Relaxed structures from a DFT study of these cases:
- cleavage on the (11-20) plane of Y (P63/mmc)
- the (11-20) surface of Y (P63/mmc); cut between atomic planes 1.84 Å apart

They can include metastable forms, forms that only their symmetry keeps from distorting, and reference structures, such as a clean host or a free molecule. Many lattices were held, and may come from another functional. Learned potentials proposed many of the starting structures, and made any amorphous part.

A slab (18 Y atoms), relaxed in r2SCAN with the first 4 atoms held:
18
Lattice="5.6944 0 0 0 6.3838 0 0 0 29.1" pbc="T T F"
Y 4.271 1.064 13.621
Y 1.424 5.32 13.621
Y 1.424 2.128 15.464
Y 4.271 4.256 15.464
Y 4.271 0.5 6.85
Y 4.271 3.871 8.222
Y 1.424 1.967 8.254
Y 1.424 5.283 9.806
Y 4.271 1.03 10.074
Y 1.424 2.133 11.778
Y 4.271 4.238 11.783
Y 4.271 1.059 17.307
Y 1.424 5.337 17.303
Y 1.424 2.161 19.011
Y 4.271 4.292 19.28
Y 4.271 1.224 20.832
Y 1.424 5.705 20.863
Y 1.424 2.692 22.236

A slab (18 Y atoms), relaxed in r2SCAN with the first 6 atoms held:
18
Lattice="5.6944 0 0 0 6.3838 0 0 0 27.2" pbc="T T F"
Y 1.423 2.129 11.779
Y 4.271 4.257 11.779
Y 4.271 1.065 13.622
Y 1.423 5.321 13.622
Y 1.423 2.129 15.464
Y 4.271 4.257 15.464
Y 4.271 1.164 6.333
Y 1.423 5.221 6.333
Y 1.423 2.065 8.14
Y 4.271 4.321 8.14
Y 4.271 1.093 9.903
Y 1.423 5.292 9.903
Y 4.271 1.093 17.34
Y 1.423 5.292 17.34
Y 1.423 2.065 19.103
Y 4.271 4.321 19.103
Y 4.271 1.164 20.91
Y 1.423 5.221 20.91
